Computed values

the gas-phase dissociative ionization e⁻ + MoO2Cl(OiPr) → MoO2Cl⁺ + OiPr + 2 e⁻ by PBE0-D3(BJ)//ωB97X-D3(BJ) (remark: not checked against measurements) -> thermodynamic threshold energy at 0 K 13.56 eV
diamond cubic silicon (#227), Ta at a substitutional site, charge state -1, 2 unpaired electrons by HSE06 (remark: from a small supercell, whose images affect the defect strongly) -> interatomic separation r(Ta-Si) for the 4 Si atoms closest to Ta 2.48 Å, Ta–Si bond-stretching stiffness for each of the 4 Si atoms closest to Ta 10.4 eV/Å²
gas-phase reaction [LiCl]2 → 2 LiCl by a collision-limit estimate on CCSD(T)//PBE0-D3(BJ) (remark: not checked against measurements) -> log10 of the upper-bound first-order rate constant (s⁻¹) in the high-pressure limit at 200 °C -6.7, log10 of the upper-bound first-order rate constant (s⁻¹) in the high-pressure limit at 300 °C -2.7, log10 of the upper-bound first-order rate constant (s⁻¹) in the high-pressure limit at 400 °C 0.1
α-cristobalite SiO₂(101) surface with 4.9 single silanol groups per nm², surface Si atom (bonded to 3 O, and to O of the adsorbate; 1.4 Å below the adsorbate-free surface's top heavy atom) beside the adsorbed product of the step OH* + CF3COOH → O2CCF3* + H2O, surface coverage 0.61 nm⁻² by r2SCAN on r2SCAN+rVV10 geometries (remark: the product may have lower forms) -> Bader charge on Si in the ground state 3.23 e, net Bader charge of the core-ionized silicon atom, core-hole charge included 3.50 e
Cu substituting for Al at the Σ5 (310)[001] symmetric tilt grain boundary in NiAl with the CsCl structure, area per solute atom of 0.78 nm² by RPBE (remark: not checked against measurements) -> solute segregation energy to the energetically preferred site from a substitutional site in bulk NiAl (negative if bound) -0.46 eV
amorphous InGaZnO4 (cooled at 3 K/ps), O atom (bonded to 3 Ga; 3.92 Å from the defect) at an O vacancy holding two H (charge 0; as two H on metals; the missing O was bonded to 2 In, 1 Ga and 1 Zn; nearest metals Ga at 1.7 Å, Zn at 2.0 Å, In at 2.2 Å, In at 2.6 Å and Zn at 3.3 Å) by HSE06 on r2SCAN geometries (remark: such values missed their lab check; a learned potential made the glass) -> oxygen-17 quadrupolar coupling C_Q 4.60 MHz
N dangling bond (backed by two Si) with added H near the interface of nitrided SiO2 on Si0.75Ge0.25(110) strained to Si, in the Si₀.₇₅Ge₀.₂₅, 0.2 Å away from interface 2 by r²SCAN (remark: one site in one model; the defect moves or rebonds away from this site; a lower structure may be missing; the same calculation in HSE06 missed its lab check) -> energy change upon passivation, with atoms supplied by or released as H₂ molecules and the Fermi energy at the center of the Si₀.₇₅Ge₀.₂₅ bandgap (negative when exothermic) -1.04 eV
Ta at the bcc Mo Σ9 (114)[1-10] symmetric tilt GB, area per solute atom of 0.84 nm² by RPBE (remark: only its sign in r2SCAN was checked against measurements) -> Rice-Wang change in work of separation per solute atom, solute at its most stable site on either fracture surface (negative if embrittling) 0.44 eV
conversion of surface-bound cyclo[CH(O)CH₂CH₂CHCHCH] to cyclo[CCHCH(O)CH₂CH₂CH] by O adatoms, with OH* as co-product, on W(110) by optB88-vdW//rev-vdW-DF2 (remark: not checked against measurements) -> ΔE of reaction with adsorbates at infinite separation 0.73 eV
isolated neutral Ca–Au atom pair, lowest electronic state found, relative to the separated-atom limit by scalar-relativistic r2SCAN (remark: not checked against measurements) -> potential energy of interaction with the atoms 2.2 Å apart -2.155 eV
gas-phase reaction TiH(NMe2)3 → Ti(NMe2)3 + H by PBE0-D3(BJ) (remark: not checked against measurements) -> bond dissociation enthalpy (BDE) at 298 K 271.0 kJ/mol, ΔS_rxn at 298 K and 1 bar 119 J/(mol K)
rhombohedral perovskite LAO, defect pair of a Si atom occupying an Al lattice site and a Sr atom occupying a La lattice site, q = 0, point group C1 by HSE06 at r2SCAN's lattice -> interatomic distance d_Si–O from the defect Si, averaged over 6 adjacent O atoms 1.812 Å
CHF₂⁺ formation from gas-phase CHF₂O (e⁻ + CHF₂O → CHF₂⁺ + O + 2e⁻), parent molecule: difluoromethoxy radical by B2GP-PLYP-D3(BJ)//ωB97X-D3(BJ) (remark: not checked against measurements) -> thermodynamic threshold energy at 0 K 12.82 eV
gas-phase reaction WCl6 + H2O → WCl5(OH) + HCl by ωB97M(2)//PBE0-D3(BJ) (remark: not checked against measurements; the barrier from the reactants' complex may be much higher) -> enthalpy of activation at 298 K (one step, relative to separated reactants) 86.7 kJ/mol
amorphous indium zinc oxide with an atomic In:Zn ratio of 5:1, In atom (bonded to 7 O; to 6 O without the defect; 3.93 Å from the defect) at an O vacancy holding two H (charge 0; as two H on metals; the missing O was bonded to 3 In; nearest metals In at 2.0 Å, In at 2.1 Å, In at 2.3 Å, In at 2.8 Å and In at 3.3 Å) by r²SCAN (remark: such values missed their lab check, which had only other elements; a learned potential made the glass) -> ¹¹⁵In NMR quadrupolar coupling parameter C_Q 93 MHz, EFG tensor asymmetry 0.79
germanium-I, defect pair of a vacancy and F at an interstitial site, net spin moment: 2 μB for charge -1, 1 μB for charge -2 by DD-r2SCAN (remark: the spin is unsure; one vibration describes it poorly; such values missed their lab check) -> Huang–Rhys factor on the q = -1 potential energy surface, starting from the q = -2 structure 14, effective phonon energy at charge -1, -1/-2 configuration coordinate 9 meV, Huang–Rhys factor on the q = -2 potential energy surface, starting from the q = -1 structure 14, effective phonon energy at charge -2, -1/-2 configuration coordinate 10 meV, emission FWHM at 0 K for hole capture in charge state -2 0.05 eV
conversion of H₂O₂ and SiH(GeH₃)(SiH₃)₂ to H₂O and SiH(SiH₃)₂(OGeH₃) in an aqueous medium, undissociated species, c = 1 mol/L, pure H2O as implicit solvent only by ωB97M-V/C-PCM//B3LYP-D4 (remark: checked against only a few measurements) -> free energy of reaction ΔG_r (T = 25 °C) -400.2 kJ/mol
anatase TiO2 with 1 La for Ti and 1 Ta for Ti in 8 formula units, lowest arrangement found, stress-free, space group P1, the ideal anatase cell's axes a ≤ b by PBEsol (remark: not checked against measurements; includes local shifts around the defects) -> average polar shift of Ti in the a direction 0.022 Å, avg. Ti polar shift ∥ b 0.025 Å, average Ti polar off-centering along c 0.074 Å
step in which adsorbed CH₃N(C)CH₂CN(CH₃)CH₃ and adsorbed O react to give adsorbed CH₃N(C)CH₂CN(CH₂)CH₃ and adsorbed OH on Ni(111) by RPBE//rev-vdW-DF2 -> energy barrier measured from the isolated adsorbed reactants 1.24 eV
RhO₂* dissociation to RhO* + O* at the (211) surface of rhodium by RPBE//rev-vdW-DF2 (remark: this method puts whole depositions too far uphill) -> ΔE of reaction with adsorbates at infinite separation -0.41 eV
CuAl₂ (copper dialuminide) (#140), randomly distributed Al_Cu substitutional defects, 2.9 defects per 100 lattice sites, i.e. 9% of the Cu sublattice by r2SCAN on PBEsol geometries -> approximate relative contribution of copper to the PDOS at E_F 51 %, approximate relative contribution of aluminum to the PDOS at E_F 49 %
Mo(110) (clean) vs. a-Al₂O₃ (7.2 OH nm⁻²), initial uptake of GaCl3 with no inhibitor, precursor pressure of 10 Pa by transition-state theory on optB88-vdW//r2SCAN+rVV10 (no better than guessing on published processes) (remark: r2SCAN+rVV10 missed its lab check on sticking probabilities; first steps on ideal surfaces, not a film's selectivity; one patch of a glass that a learned potential made; the slab has a lower form; this approach missed its lab check on selectivity; uptake on Al2O3 may be too high; uptake on Mo(110) may be too high) -> log10(R_Mo(110)/R_Al₂O₃) for uptake at 150 °C 0.0, log10(R_Mo(110)/R_Al₂O₃) for uptake at 250 °C 0.0, log10(R_Mo(110)/R_Al₂O₃) for uptake at 350 °C 0.4
Ru (P63/mmc), in compression along [2-1-10], other stresses relaxed by r²SCAN (remark: past the first instability in r2SCAN) -> transverse strain perpendicular to the loading direction and to [0001] at 18% compressive strain 11.4 %
vacancy-compensated Al-doped HfO₂ (monoclinic, P21/c) with 6.25% Al on cation sites and 1.56% vacancies on O sites, polar-phase (111) in-plane lattice, ε_∥ = 0%, this phase in its lowest-energy epitaxial orientation, single quasirandom Hf₃₀Al₂O₆₃ supercell by r²SCAN (remark: not checked against measurements; the monoclinic phase is strongly distorted) -> calculated E_g (counting any defect levels) 4.7 eV
gaseous SbH(NHMe)2, name: hydridobis(methylamido)antimony by ωB97M-V//ωB97X-D3(BJ) (remark: the ion is at best metastable) -> Sb 5p weight in the excess-electron MO of the relaxed anion 62 %, N 2p weight in the excess-electron MO of the relaxed anion 26 %, share of the attached electron's orbital in the relaxed anion not accounted for by the isolated atoms' occupied shells 5 %, r_rms of the extra electron's orbital in the relaxed anion 2.2 Å
isolated neutral V–Co atom pair, collision: head-on, energy: CM frame, electronic state: lowest found by scalar-relativistic LDA (remark: not checked against measurements) -> distance of closest approach r_0 at E = 1000 eV 0.509 Å, distance of closest approach r_0 at E = 3000 eV 0.349 Å
antipolar o-ZrO₂ (Pbca) with 6.25% Dy cation substitution compensated by 1.56% vacancies on the O sublattice, cell and ions relaxed to zero stress, single Zr₃₀Dy₂O₆₃ SQS cell by r2SCAN+rVV10 (remark: not checked against measurements; 4f levels left out) -> calculated E_g (counting any defect levels) 3.8 eV
zinc-blende gallium(III) phosphide, Ga-site vacancy, charge -3, atom: Ga with 4 P at 2.31 to 2.39 Å, 3.8 Å from the defect by PBEsol ΔSCF on r2SCAN geometries (remark: such values missed their lab check, which had only other elements) -> Ga 2p binding energy shift with respect to the pristine bulk -0.96 eV
gas-phase reaction SiH3(OtBu) → SiH3 + OtBu by a collision-limit estimate on r2SCAN-D4//PBE0-D3(BJ) (remark: not checked against measurements) -> log10 of the upper-bound first-order rate constant (s⁻¹) in the high-pressure limit at 200 °C -28.8, log10 of the upper-bound first-order rate constant (s⁻¹) in the high-pressure limit at 300 °C -20.5, log10 of the upper-bound first-order rate constant (s⁻¹) in the high-pressure limit at 400 °C -14.7
amorphous TiO2, reaction Ti-O + H2 → Ti-H + H-O of one molecule with one Ti-O bond, at one 1.82 Å bond picked for a low product, with the attacked Ti bonded to 5 O, and the leaving O to 2 Ti at an angle of 146° to the bond, with the molecule beside it, before it reacts by r2SCAN+rVV10 (remark: a learned potential made the glass; other bonds change too) -> Ti···O separation of the attacked centre and the leaving atom 1.95 Å, Ti–H distance (attacked atom to the molecule's attacking atom) 2.08 Å, H(attacking)–H(transferred) distance 0.76 Å, distance of the transferred hydrogen atom from the leaving oxygen atom 2.42 Å
step in which adsorbed CH₃NC(CH₃)NCH₂ and adsorbed O react to give adsorbed CH₃NC(CH₃)NCH and adsorbed OH on Ir(111) by RPBE//rev-vdW-DF2 -> energy barrier measured from the isolated adsorbed reactants 1.32 eV
Al₅W (#182), Al-site vacancy, crystallographic position 6g, occupied by Al in the ideal crystal by r2SCAN + dilute-defect thermodynamics (remark: not checked against measurements) -> effective E_f of the defect in stoichiometric material at low T 1.55 eV